{"formula": "silanol-terminated SiO2 (α-cristobalite, (101) face) with 4.9 single ≡Si–OH sites per nm²", "case": "V atom (in Cl3HOV; bonded to O and 3 Cl, and to O of the surface) of the adsorbed product of the step O-H* + VOCl3 → O-VCl3(OH)*, surface concentration Γ = 0.61 nm⁻²", "xc": "HSE06 ΔSCF on r2SCAN+rVV10 geometries", "remark": "not checked against measurements; the product may have lower forms; less sure, as electrons probably drifted into a level that the hole pulls down; less sure for a transition metal in a compound", "V 2p3/2 binding energy shift vs. gaseous VOCl3 (reference V bonded to O and 3 Cl) [eV]": -0.25}